Calculated properties

A Ga atom (neighbours O at 1.85, 1.85 and 1.86 Å; H at 1.61 Å; nearest metal In at 3.03 Å; 1.61 Å from the defect) at an O vacancy holding one H (charge +1; as H on metal; the missing O was bonded to 2 Ga and 1 Zn; nearest metals Ga at 1.7 Å, Zn at 2.1 Å, Ga at 2.8 Å, Zn at 2.9 Å and In at 3.4 Å) in a-InGaZnO (In:Ga:Zn = 2:1:2) was studied in HSE06 on r2SCAN geometries (remark: such values missed their lab check; a learned potential made the glass; includes a lasting rearrangement of the glass), where its quadrupole coupling C_Q of ⁷¹Ga equals -7.3 MHz and its field-gradient asymmetry η equals 0.65. an extra oxygen atom in an interstitial position near the boundary between HfO2 (amorphous) and WSe2 (monolayer) (0.2 Å into the monolayer WSe2 from interface 1, bonded to 1 Hf + 1 Se at charge 0, bonded to 3 Hf at charge -2) was studied in HSE06+D3(BJ) (remark: one site in one model; the defect moves or rebonds away from this site; its depth differs with its charge), where its net spin moment (charge state -2) equals 0.00 μB, its length of the O atom's shortest bond, to Hf (charge state -2) equals 2.024 Å and its intrinsic atomic orbital (IAO) charge of the O atom (charge state -2) equals -0.81 e. Within harmonic transition-state theory on r2SCAN+rVV10//rev-vdW-DF2, CHCHNH2(a) → CHCHNH(a) + H(a) on CoSi2(110)-Co/Si (remark: the same calculation in rev-vdW-DF2 missed its lab check on barriers) is found to have a log10 of the forward rate constant in s⁻¹ (200 °C) of 3.7, a log10 of the forward rate constant in s⁻¹ (300 °C) of 5.4, a log10 of the forward rate constant in s⁻¹ (400 °C) of 6.7 and a log10 of the backward rate constant in s⁻¹ (300 °C, per site at unit coverages) of -1.3. gaseous SiI(OMe) (name: iodo(methoxo)silicon) was studied in binary-encounter-Bethe (BEB) theory on G0W0 levels//ωB97X-D3(BJ) (remark: this method missed its lab check), where its peak total electron-impact ionization cross section equals 13.7 Å². Within rev-vdW-DF2, the reaction Ta(N(CH3)2)5(NH3)* → Ta(HN(CH3)2)(N(CH3)2)4(NH2)* on N-terminated ε-TaN(10-11) (remark: this method missed its lab check; further bonds break past the saddle) is found to have an activation barrier from the adsorbed reactant of 0.40 eV. Within RPBE-D3(0) on r2SCAN+rVV10 geometries, one S atom on suspended monolayer hexagonal BN with a tetravacancy of one N and its three bonded neighbours (remark: barely checked against measurements) is found to have a binding energy (at its deepest site, against the free atom, positive if bound) of 5.21 eV. a lone Pt ad-atom on Mg(0001) was studied in transition-state theory on r2SCAN+rVV10 (remark: this method missed its lab check on barriers; the search for paths was incomplete; the adatom is metastable, as it's lower once it enters or rearranges the surface; a saddle lies slightly off the traced path; the prefactor is assumed, and may be tenfold off), where its rate per path of hopping in the easiest direction (25 °C) equals 2.8e+09 s⁻¹, its rate per path of hopping in the easiest direction (100 °C) equals 1.6e+10 s⁻¹, its rate per path of hopping in the easiest direction (250 °C) equals 1.3e+11 s⁻¹ and its rate per path of hopping in the easiest direction (400 °C) equals 4.6e+11 s⁻¹. Within PBEsol at r2SCAN's lattice, a pair made of a missing oxygen atom and beryllium replacing gallium (VO–BeGa) in beta-Ga2O3 (#12) (charge +1, at a 4-fold site of Ga and a 3-fold site of O, Cs symmetry, local vibrational mode: the 2nd highest of 2) (remark: its lab check passed, but had no case like this) is found to have a harmonic wavenumber of 901 cm-1. Within CCSD(T) with measured sublimation enthalpies and rev-vdW-DF2's formation energy of the solid, the reaction ScCp2Cl(g) + SiCl4(g) + 5/2 H2(g) → ScSi(s) + 5 C2H2(g) + 5 HCl(g) is found to have a reaction enthalpy at 298 K of 14.89 eV. holmium-doped Hf0.5Zr0.5O2, antipolar orthorhombic phase (Pbca), 18.8% of cation sites doped, 4.69% of oxygen sites vacant as compensation (fully relaxed Hf13Zr13Ho6O61 supercell, one special quasi-random structure) was studied in r²SCAN (remark: not checked against measurements; the polar phase is strongly distorted; a more distorted form of the stress-free polar phase is lower; the antipolar phase is strongly distorted; a more distorted form of the stress-free antipolar phase is lower), where its energy relative to the polar Pca21 phase equals -16.8 meV per formula unit. Solute Os atoms in B2Hf (#191) (element-rich limits at μi = μi(pure element) or where a vacancy formation energy reaches zero, other compounds neglected) was studied in PBEsol on r2SCAN geometries (remark: not checked against measurements; may not be converged with the cell's size; this route is in doubt), where its equilibrium activation energy of diffusion as an interstitial, from its most stable site (Hf-rich) equals 8.57 eV and its equilibrium activation energy of diffusion as an interstitial, from its most stable site (B-rich) equals 11.81 eV. a short-circuited W(110)/Hf0.5Zr0.5O2(001)/W(110) capacitor with a polar Pca2_1 film (8 cation planes thick, ordered alloy, bcc W strained to fit the film, abrupt single-domain model, polarization counted from cubic fluorite, with Mo in place of all the outermost cations and 1 O added for each outermost cation at its top interface, polarized toward the top interface) was studied in RPBE on r2SCAN+rVV10 geometries (remark: not checked against measurements), where its out-of-plane electric field in the film (negative if it opposes the polarization) equals 3.5 MV/cm. An O atom (bonded to 2 Ga and 1 Zn; 3.22 Å from the defect) at interstitial H (charge -1; as a hydroxyl; nearest metals Zn at 2.5 Å, Zn at 2.6 Å, Zn at 3.0 Å, Ga at 3.0 Å and Zn at 3.2 Å) in amorphous Ga-Zn oxide (Ga:Zn = 1:1) was studied in r²SCAN (remark: such values missed their lab check; a learned potential made the glass; metals trap two of the electrons), where its quadrupole coupling C_Q of ¹⁷O equals 4.22 MHz and its field-gradient asymmetry η equals 0.63. A pair made of a missing oxygen atom and aluminum replacing hafnium (VO–AlHf) in monoclinic HfO2 (O site with 3 Hf ligands, mean bond length 2.08 Å, net spin moment 1 μB when the charge is 0 and 0 μB when it is -1, metastable geometry at charge -1) was studied in HISS (remark: such values missed their lab check), where its relaxation energy (charge 0, from the geometry of charge -1) equals 1.12 eV, its Huang Rhys factor (charge 0, from the geometry of charge -1) equals 34, its effective phonon energy (charge 0, along the 0/-1 configuration coordinate) equals 27 meV, its relaxation energy (charge -1, from the geometry of charge 0) equals 0.99 eV, its Huang Rhys factor (charge -1, from the geometry of charge 0) equals 31 and its effective phonon energy (charge -1, along the 0/-1 configuration coordinate) equals 25 meV. an As vacancy near the interface of pseudomorphic Al0.25Ga0.75As on GaAs(001) (2.1 Å into the Al0.25Ga0.75As from interface 1, at a site bonded to 1 Al + 3 Ga) was studied in HSE06 (remark: one site in one model), where its net spin moment (charge state -3) equals 0.00 μB and its shortest distance across the vacancy, Al-Ga (charge state -3) equals 2.59 Å. Rh (#225) (under uniaxial strain perpendicular to (110), in-plane lattice parameters fixed) was studied in r²SCAN (remark: run without spin, though a magnetic state lies lower at the highest stress; past the first instability in r2SCAN), where its volume change (at 12% tensile strain) equals 12.0 %, its volume change (at 15% tensile strain) equals 15.0 %, its volume change (at 18% tensile strain) equals 18.0 %, its volume change (at 21% tensile strain) equals 21.0 %, its volume change (at 24% tensile strain) equals 24.0 % and its volume change (at 27% tensile strain) equals 27.0 %. Within PBEsol on HSE06 geometries, ruthenium replacing aluminum (RuAl) in α-Al2O3 (#167) (charge +2, spin 3/2, about C3 symmetry, nucleus: Al with 6 O at 1.82 to 2.05 Å, 3.6 Å from the atom with the most spin, mean of 3 alike) is found to have a quadrupole coupling eQVzz/h of ²⁷Al of 3.83 MHz and a net spin on the atom (in its Voronoi cell) of 0.005 electrons. A Ga atom (bonded to 4 O; 3.51 Å from the defect) at an O vacancy (charge +2; the missing O was bonded to 2 Ga and 1 Zn; nearest metals Ga at 1.8 Å, Zn at 2.3 Å, Ga at 2.4 Å, Ga at 3.1 Å and Ga at 3.1 Å) in amorphous ternary oxide containing gallium and zinc in a mole ratio of 2 to 1 was studied in HSE06 on r2SCAN geometries (remark: such values missed their lab check; a learned potential made the glass), where its quadrupole coupling C_Q of ⁷¹Ga equals 27.9 MHz. The nearest metal to an H on metal at an O vacancy holding two H (charge +2) in a-InGaZnO (In:Ga:Zn = 4:1:1) was studied in r2SCAN ΔSCF (remark: not checked against measurements; a learned potential made the glass; some sites aren't minima in HSE06; some sites include a lasting rearrangement of the glass), where its scatter (1σ) of the core-level In 3d binding-energy shift (over 6 sites where that is In) equals 0.18 eV. the reaction Mo(NH2)Br3* + H* → Mo(NH2)Br2* + HBr* on Mo/N-terminated β-Mo2N(001) was studied in optB88-vdW//rev-vdW-DF2 (remark: this method puts whole depositions too far uphill), where its reaction energy (each species adsorbed separately) equals 2.14 eV. Within PBEsol on HSE06 geometries, iron replacing hafnium (FeHf) in hafnon (HfO4Si) (charge -1, spin 5/2, about D2d symmetry, nucleus: Fe with 8 O at 2.07 to 2.32 Å, part of the defect and with the most spin) is found to have a net spin on the atom (in its Voronoi cell) of 4.115 electrons. A pair made of a substitutional bismuth dopant and a substitutional bismuth dopant (BiSi–BiSi) in Si (charge 0, atom: Bi with 3 Si at 2.64 to 2.65 Å and 1 Bi at 3.19 Å, part of the defect) was studied in PBEsol ΔSCF on r2SCAN geometries (remark: such values missed their lab check, which had only other elements; one k-point can split like atoms by about 0.3 eV; the frozen core may make Bi's shifts too large), where its core-level Bi 4f binding-energy shift (relative to Bi on Si's site at charge +1) equals -0.86 eV. an adsorbed Mo monomer on a pseudomorphic W double layer on Ru(0001) was studied in transition-state theory on RPBE (remark: not checked against measurements; probably depends on the cell's size; the added element's arrangement is assumed; the prefactor is assumed, and may be tenfold off), where its rate per path of hopping in the second easiest direction (25 °C) equals 2.3e+09 s⁻¹, its rate per path of hopping in the second easiest direction (100 °C) equals 1.4e+10 s⁻¹, its rate per path of hopping in the second easiest direction (250 °C) equals 1.2e+11 s⁻¹ and its rate per path of hopping in the second easiest direction (400 °C) equals 4.2e+11 s⁻¹. Within ωB97M-V/SMD//B3LYP-D4, the second activated complex formed as NH3 breaks the Si–N bond of Si(NH2)3–NH2 (a cluster mimicking silicon nitride) in aqueous medium (3 further explicit waters, etchant at 1 mol/L, associative path; at this point: H transfer) is found to have a Si-N Wiberg bond order (bond to the leaving group) of 0.55, an intrinsic atomic orbital charge on the central Si of 1.68 e and an intrinsic atomic orbital charge on the leaving N of -0.86 e.